compound  case  theory  remark  result
SiO2(101) (α-cristobalite, single SiOH: 4.9 nm⁻²)  C atom (in C4H15HfN2O3Si; bonded to 3 H and N; C-N 1.45 Å) of the adsorbed product of the step Hf-O-H* + SiH(NMe2)3 → Hf-O-SiH(NMe2)2* + HNMe2 (earlier: HfCl4 binds at O-H and loses Cl as HCl, then H2O replaces the grafted group's Cl with OH, releasing HCl (three times)), coverage 0.61 × 10¹⁴ cm⁻²  PBEsol ΔSCF on r²SCAN+rVV10 geometries  not checked against measurements; the product may have lower forms  chemical shift ΔE_b of the C 1s core level relative to C with 3 H and one N as bonded neighbours in an isolated HSi(NMe2)3 molecule -0.18 eV
clean m-HfO2(001)  C atom (bonded to 2 F and C) of intact adsorbed hexafluorobutadiene, coverage 0.95 × 10¹⁴ cm⁻²  PBEsol ΔSCF on r²SCAN+rVV10 geometries  not checked against measurements; the surface is metastable, as it has a lower form; at best metastable, as a reacted form is lower; a bond of the surface opens  C 1s binding energy shift relative to C bonded to 2 F and C in gas-phase C4F6 -0.73 eV